Calculated properties

perovskite IrSrO3 (100) [Pnma, no. 62] by r2SCAN → E_ads(H) from r2SCAN -1.118 eV, *CO adsorption energy ΔE from r2SCAN -1.66 eV, r2SCAN adsorption energy of H relative to that of CO 0.54 eV